Computed values

- β-K2CO3: DFT-PBE magnetic moment 0.0 μB per atom
- LiScSi2O6 in C2/c: DD-r2SCANH theoretical band gap 9.2 eV